Calculated properties

Ga3Zn9Mo2 (P-3m1)
functional: r²SCAN
⟨V_Bader⟩(Mo): 16.5 Å^3
⟨V_Bader⟩(Zn): 15.3 Å^3
⟨V_Bader⟩(Ga): 16.8 Å^3

RbSnSbI6 (P312)
functional: r2SCAN+rVV10
⟨V_Bader⟩(Rb): 30.4 Å^3
⟨V_Bader⟩(Sn): 25.3 Å^3
⟨V_Bader⟩(Sb): 23.3 Å^3
⟨V_Bader⟩(I): 54.2 Å^3